Calculated properties

According to HSE06+D3(BJ)-ATM, NbVO5 (Cm) ((001)-plane biaxial strain: -3.6%) has a calculated smallest direct gap of 3.672 eV.
According to DFT (PBE), In2Ga3AlN6 (P3m1) ((11-20)-plane biaxial strain: +0.8%) has a calculated smallest direct gap of 0.373 eV.